Computed values

Compound  Space group  System  Method  Result
LaEuScZrO6  P2_1  temperature: 2400  PET-OMat  mean linear thermal expansion coefficient from 300 to 2400 K by molecular dynamics with a universal interatomic potential 14.9 10⁻⁶/K
Y3ScO6  R-3  temperature: 2400  PET-MAD  mean linear thermal expansion coefficient from 300 to 2400 K by molecular dynamics with a universal interatomic potential 10.5 10⁻⁶/K; α_max − α_min among the a, b and c axes (300 K to 2400 K, uMLIP-MD) 3.1 10⁻⁶/K